Compound & Space group & Case & Method & Remark & net spin magnetic moment per cell [μB] & Largest local magnetic moment (spin contribution) [μB] \\
\hline
Al$_2$GaN$_3$ & No. 129 & oxygen dopant on a nitrogen site (next to 5 Al and 1 Ga), substituted fraction x = 1/24 & SOGGA & doubtful & 0.062 & 0.013 \\
Al$_5$ScN$_6$ & No. 115 & neutral nitrogen vacancy (site 2 of 3), cell size N$_{atoms}$ = 48 & DFT-r2SCAN & doubtful: the moment doesn't fit the electron count, so bands are partly filled on this k-mesh & 0.556 & 0.051 \\